Calculated properties

## substitutional C on the Si site near the SiO2/4H-SiC(1-100) interface, 1.3 Å into the amorphous SiO2 from interface 1, at a site bonded to 4 O
DFT-HSE06 results
remark: one site in one model; one charge is only metastable; this method missed its lab check; includes rebonding
vertical level above valence band of 4H-SiC (charge +1 to 0): 1.29 eV
relaxation energy after the vertical transition (charge +1 to 0): 1.66 eV
mass-weighted displacement ΔQ between the charge states (+1/0): 4.8 amu^½ Å